Calculated properties

We ran HSE12s on a (1 0 0)-oriented Ta1 W5 surface [C2/m, monoclinic] (thickness t = 4.8 Å) (remark: doubtful: it includes the strain energy of another functional's geometry) and found that its surface formation energy is 4.89 J/m^2. When a (1 0 0)-oriented Ga3 V5 surface [I-4m2, tetragonal] (thickness t = 7.3 Å) is calculated with HSE06 (remark: doubtful: it includes the strain energy of another functional's geometry), the surface formation energy is 2.41 J/m^2.